r2SCAN predicts that La2Pt4GeP3 (P-4m2) has a real part of the dielectric function at 633 nm of 5.6 and an imaginary permittivity ε″ at 633 nm of 14.